First-principles data

Task: estimate the PBE result for a (100)-oriented rutile germania surface (space group P4<sub>2</sub>/mnm, No. 136) (t<sub>film</sub> = 20.1 Å).
Answer: surface energy 0.80 J/m²

Task: estimate the PBE result for the (001) surface of Hf2Ti3N5 (space group Immm) (7.6 Å film) (remark: doubtful: it includes the strain energy of another functional's geometry).
Answer: surface energy 2.90 J/m²

Experimentally, Al (Fm-3m) has a mean surface energy of 0.98 J/m².
Q: What does WC give for a (0001)-oriented dhcp aluminum surface (t<sub>film</sub> = 11.7 Å) (remark: doubtful: it includes the strain energy of another functional's geometry)?
A: The surface energy is 0.94 J/m².

Q: What does PBEsol give for the (110) surface of Mg3ZnO4 (space group P4/mmm) (4.2 Å film)?
A: The surface energy is 0.93 J/m².

Q: What does PBE give for a (001)-oriented HZO surface (space group P2<sub>1</sub>/c, No. 14) (t<sub>film</sub> = 8.0 Å) (remark: doubtful: it includes the strain energy of another functional's geometry)?
A: The surface energy is 1.37 J/m².

Q: What does PBE give for a (111)-oriented δ-titanium dihydride surface (space group Fm-3m, No. 225) (t<sub>film</sub> = 12.8 Å)?
A: The surface energy is 1.29 J/m².

Task: estimate the MACE-MPA-0 (machine-learned potential) result for the (10-10) surface of Co2NiSi6 (space group P-3m1) (9.9 Å film).
Answer: surface energy 1.64 J/m²

Q: What does PBEsol give for a (11-20)-oriented CdAu surface (space group R-3m, No. 166) (t<sub>film</sub> = 9.0 Å)?
A: The surface energy is 0.85 J/m².

Q: What does r2SCAN give for a (11-20)-oriented Si<sub>4</sub>C surface (space group R3m, No. 160) (t<sub>film</sub> = 5.2 Å)?
A: The surface energy is 1.12 J/m².

Task: estimate the PBE result for the (11-20) surface of NaCrSe2 (space group R-3m) (7.6 Å film).
Answer: surface energy 0.61 J/m²

Task: estimate the r2SCAN result for the (100) surface of YSc2In2N5 (space group C2/m) (18.7 Å film).
Answer: surface energy 2.40 J/m²

Task: estimate the PET-OMat-S (machine-learned potential) result for the (100) surface of orthorhombic MgGeN2 (space group Pna21) (5.6 Å film).
Answer: surface energy 1.47 J/m²

Q: What does PBEsol give for a (11-20)-oriented AlGaNP surface (space group P3m1, No. 156) (t<sub>film</sub> = 7.0 Å)?
A: The surface energy is 0.45 J/m².

Task: estimate the PBE result for a (010)-oriented AlIn<sub>2</sub>Sb<sub>2</sub>As surface (space group Imm2, No. 44) (t<sub>film</sub> = 13.3 Å) (remark: doubtful: it includes the strain energy of another functional's geometry).
Answer: surface energy 0.39 J/m²

Q: What does CHGNet 0.3.0+D3(BJ) (machine-learned potential) give for a (100)-oriented beta-NaFeO2-type magnesium silicon nitride surface (t<sub>film</sub> = 10.6 Å)?
A: The surface energy is 1.97 J/m².

Experimentally, InAs (F-43m) has a surface energy of 0.43 J/m² (single crystal, (110) face, indentation).
Task: estimate the r2SCAN result for a (001)-oriented indium(III) arsenide surface (space group Pa-3, No. 205) (t<sub>film</sub> = 7.4 Å) (remark: doubtful: the cells may differ in a second way, such as a distortion that only some of them made, so their differences needn't come from the stated change).
Answer: surface energy 0.29 J/m²

Task: estimate the PBE result for a (10-10)-oriented MoTiN<sub>2</sub> surface (space group P-3m1, No. 164) (t<sub>film</sub> = 9.8 Å) (remark: doubtful: it includes the strain energy of another functional's geometry).
Answer: surface energy 1.90 J/m²

Q: What does SevenNet-0 (machine-learned potential) give for a (001)-oriented IrNa<sub>4</sub>O<sub>4</sub> surface (space group I4/m, No. 87) (t<sub>film</sub> = 7.1 Å)?
A: The surface energy is 0.37 J/m².

Task: estimate the SevenNet-l3i5 (machine-learned potential) result for the (10-10) surface of MgTe (space group P63mc) (4.0 Å film).
Answer: surface energy 0.22 J/m²

Q: What does MEAM (force field) give for the (111) surface of L12 Pd3Fe (space group Pm-3m) (9.0 Å film)?
A: The surface energy is 1.78 J/m².

When the (110) surface of ZnTe (F-43m) is measured, the surface energy is 0.56 J/m² ((110) face, fracture energy, fracture experiments).
Task: estimate the PW91 result for a (110)-oriented zincblende zinc telluride surface (t<sub>film</sub> = 19.3 Å) (remark: doubtful: it includes the strain energy of another functional's geometry).
Answer: surface energy 0.25 J/m²

Q: What does LDA give for the (10-10) surface of Zn3Si2GeN6 (space group P31m) (4.7 Å film) (remark: doubtful: it includes the strain energy of another functional's geometry)?
A: The surface energy is 1.69 J/m².

Task: estimate the r2SCAN+rVV10 result for a (001)-oriented PtMo surface (space group Pmma, No. 51) (t<sub>film</sub> = 14.7 Å) (remark: doubtful: it includes the strain energy of another functional's geometry).
Answer: surface energy 2.70 J/m²

Task: estimate the PBEsol result for a (100)-oriented BiCuOTe surface (space group P4/nmm, No. 129) (t<sub>film</sub> = 8.0 Å).
Answer: surface energy 0.41 J/m²